Calculated properties

Crystal & Space group & Case & Theory & Remark & WF [eV] \\
\hline
RhKTe$_{2}$ & No. 164 & (10-10) surface plane, thickness t = 7.1 Å & GGA-PBEsol & - & 4.14 \\
WSi$_{2}$C$_{3}$ & No. 119 & (100) surface plane, thickness t = 9.3 Å & rMS-RPBEl & - & 4.87 \\
GaNiAg$_{2}$F$_{8}$ & No. 65 & (010) surface plane, thickness t = 3.7 Å & r²SCAN & - & 7.39 \\
Zn$_{3}$Pd$_{2}$Ti & No. 99 & (110) surface plane, thickness t = 4.5 Å & LDA & doubtful & 4.26 \\